{"compound": "MgAl₂", "space_group": "P-3m1, trigonal", "system": "(0001)-oriented surface, 14.3 Å slab", "method": "LDA", "electronic density of states near the Fermi level (within about 0.2 eV) [states/eV per atom]": 0.406}
{"compound": "CaBi₂", "space_group": "Cmcm, orthorhombic", "system": "(0 0 1)-oriented surface, 9.0 Å slab", "method": "r2SCAN", "electronic density of states near the Fermi level (within about 0.2 eV) [states/eV per atom]": 0.482}
{"compound": "RuPdZnPb", "space_group": "P4mm, tetragonal", "system": "(1 1 0)-oriented surface, 9.1 Å slab", "method": "r2SCAN+SOC", "electronic density of states near the Fermi level (within about 0.2 eV) [states/eV per atom]": 0.491}
{"compound": "TiNiSi₂", "space_group": "Pmn2₁, orthorhombic", "system": "(1 0 0)-oriented surface, 5.7 Å slab", "method": "LDA", "electronic density of states near the Fermi level (within about 0.2 eV) [states/eV per atom]": 0.708}
{"compound": "NiSi", "space_group": "Pmmn, orthorhombic", "method": "vdW-DF2", "remark": "doubtful: it relaxed to a cell whose proportions differ from the given one's by over 8%", "electronic density of states near the Fermi level (within about 0.2 eV) [states/eV per atom]": 0.333, "average Fermi velocity [10⁵ m/s]": 5.578}
{"compound": "WC-type MoN", "space_group": "P-6m2, hexagonal", "system": "(11-20)-oriented surface, 4.3 Å slab", "method": "PBE", "electronic density of states near the Fermi level (within about 0.2 eV) [states/eV per atom]": 0.755}
{"compound": "TiSi", "space_group": "Cmmm, orthorhombic", "system": "(0 1 0)-oriented surface, 12.4 Å slab", "method": "PBE", "electronic density of states near the Fermi level (within about 0.2 eV) [states/eV per atom]": 0.673}
{"compound": "Mn₂NiAg", "space_group": "P4/mmm, tetragonal", "system": "(1 1 0)-oriented surface, 8.1 Å slab", "method": "PW91", "remark": "doubtful", "electronic density of states near the Fermi level (within about 0.2 eV) [states/eV per atom]": 0.450, "spin polarisation in the vicinity of the Fermi level [%]": -35.73}
{"compound": "ordered Hf₀.₅Ti₀.₅Si₂", "space_group": "F222, orthorhombic", "method": "PBE", "electronic density of states near the Fermi level (within about 0.2 eV) [states/eV per atom]": 0.346}
{"compound": "IrMn", "space_group": "P4/mmm, tetragonal", "system": "(1 1 0)-oriented surface, 3.7 Å slab", "method": "LDA", "electronic density of states near the Fermi level (within about 0.2 eV) [states/eV per atom]": 1.450, "spin polarisation in the vicinity of the Fermi level [%]": 12.94}
{"compound": "TiN", "method": "PBE", "electronic density of states near the Fermi level (within about 0.2 eV) [states/eV per atom]": 0.406, "average Fermi velocity [10⁵ m/s]": 7.271}
{"compound": "NbSb₂", "space_group": "C2/m, monoclinic", "system": "(1 1 0)-oriented surface, 10.0 Å slab", "method": "PBEsol", "electronic density of states near the Fermi level (within about 0.2 eV) [states/eV per atom]": 0.479}
{"compound": "ordered W₀.₄Mo₀.₆", "space_group": "C2/m, monoclinic", "method": "PBEsol", "electronic density of states near the Fermi level (within about 0.2 eV) [states/eV per atom]": 0.545}
{"compound": "SrCdSi₃", "space_group": "I4mm, tetragonal", "system": "(1 0 0)-oriented surface, 7.0 Å slab", "method": "PBE", "remark": "doubtful", "electronic density of states near the Fermi level (within about 0.2 eV) [states/eV per atom]": 0.357}
{"compound": "B1 AlAs", "system": "(0 0 1)-oriented surface, 13.1 Å slab", "method": "LDA (VWN)", "remark": "doubtful", "electronic density of states near the Fermi level (within about 0.2 eV) [states/eV per atom]": 0.416}
{"compound": "CoAgAl₂", "space_group": "P4/mmm, tetragonal", "system": "(1 1 0)-oriented surface, 6.0 Å slab", "method": "LDA", "electronic density of states near the Fermi level (within about 0.2 eV) [states/eV per atom]": 0.786, "spin polarisation in the vicinity of the Fermi level [%]": -9.36, "largest local magnetic moment (spin contribution) [μ_B]": 0.189}